Computed values

formula, system, method, remark, "height of the crossing point above the initial-state minimum in the configuration coordinate diagram, electron capture at q = +2 [eV]"
monoclinic HfO₂, "carbon replacing oxygen next to the oxygen vacancy, on the O site with 4 Hf neighbours at a mean 2.20 Å and the O site with 3 Hf neighbours at a mean 2.08 Å, net spin 0 μB at charge +2 and 1 μB at charge +1, in a metastable form at charge +2", r2SCAN meta-GGA, "one charge is never the lowest (negative U); a lower electronic state was found; the carrier changes its orbital on the way; from an extrapolated curve; such barriers missed their lab check, and real ones can be far lower", 0.01